First-principles data

Formula & Symmetry & Case & measured & Method & Remark & E$_{vac}$ − E$_{CBM}$ [eV] \\
\hline
Al3PAs2 & Imm2 & (010) surface, 6.0 Å film & - & HSE06@PBE & - & 4.83 \\
rhombohedral ordered Sc$_{0.5}$Al$_{0.5}$N (10$\bar{1}$0) & R$\bar{3}$m, rhombohedral & 5.3 Å slab & - & DFT-PBEsol & - & 4.07 \\
AlN & F-43m & (110) surface, 9.3 Å film & AlN (P63mc): electron affinity 1.9 eV & DFT-r2SCAN & - & 2.85 \\
trigonal GeC$_5$ (11$\bar{2}$0) & P3m1, trigonal & 5.5 Å slab & - & DFT (LDA) & - & 4.99 \\
rhombohedral ordered Ga$_{0.6}$In$_{0.4}$Sb (11$\bar{2}$0) & R3m, rhombohedral & 8.9 Å slab & - & DFT-PBEsol & - & 3.98 \\
ScGaN2 & P3m1 & (11-20) surface, 6.7 Å film & - & DFT-PBE & - & 2.57 \\
trigonal ordered Cd$_{0.5}$Zn$_{0.5}$Te (11$\bar{2}$0) & P3m1, trigonal & 6.6 Å slab & - & r2SCAN+D3(BJ) & - & 3.39 \\
skippenite (Bi2Se2Te) & R-3m & sheet, 2 layers & - & PBE+D3(BJ) & - & 4.77 \\
monoclinic Mg$_2$Zn$_4$S$_3$Te$_3$ (010) & Cm, monoclinic & 18.5 Å slab & - & HSE06@PBE & - & 3.60 \\
orthorhombic cadmium stannate (Cd$_2$SnO$_4$) & Pbam, orthorhombic & (010) surface, 14.9 Å slab & - & DFT-PBEsol & - & 5.37 \\
monoclinic ordered Ge$_{0.5}$Si$_{0.5}$O$_2$ (001) & P2$_1$, monoclinic & 7.0 Å slab & - & HSE06@PBE & - & 4.62 \\
cotunnite-type calcium hydride (010) & - & 5.4 Å slab & - & DFT-r2SCAN & - & 0.85 \\
trigonal MgZn$_2$O$_3$ (11$\bar{2}$0) & P3m1, trigonal & 8.2 Å slab & - & PBE+D3(BJ) & - & 3.97 \\
monoclinic Bi$_2$Sb$_2$Se$_3$Te$_3$ & Cm, monoclinic & nanosheet, 2 layers thick & - & DFT-PBEsol & doubtful & 5.02 \\
monoclinic ordered Hf$_{0.5}$Ti$_{0.5}$O$_2$ (010) & Pc, monoclinic & 4.7 Å slab & - & vdW-DF-cx & - & 4.00 \\
monoclinic ZrSnS$_4$ & P2/m, monoclinic & nanosheet, 1-layer slab & - & rev-vdW-DF2 & - & 6.49 \\
BN & F-43m & (110) surface, 16.7 Å film & BN (cubic, F-43m): electron affinity -0.3 eV & DFT-PBE & - & 4.17 \\
orthorhombic ordered Si$_{0.5}$Ge$_{0.5}$ (100) & Imm2, orthorhombic & 3.9 Å thick hydrogen-passivated film & - & DFT-PBE & - & 2.80 \\
AlCl3 (aluminum chloride) & C2/m & sheet, 1 layer & - & PBE+rVV10L & - & 2.29 \\
trigonal In$_2$NAs (11$\bar{2}$0) & P3m1, trigonal & 7.7 Å slab & - & AM05 & - & 4.30 \\
zincblende cadmium telluride (110) & - & 11.3 Å slab & CdTe (zinc blende, F-43m): electron affinity 4.28 eV (300 K) & revPBE+D3 & - & 3.55 \\
Ge5STe4 & Cm & (010) surface, 8.3 Å film & - & HSE06@PBE & - & 3.81 \\
3C-SiC & F-43m & (110) surface, 9.3 Å film, hydrogen-capped & - & HSE06@PBE & - & 2.72 \\
MnWO4 (manganese tungstate) & P2/c & (0 0 1) face, 10.0 Å film & - & PW91 & - & 4.44 \\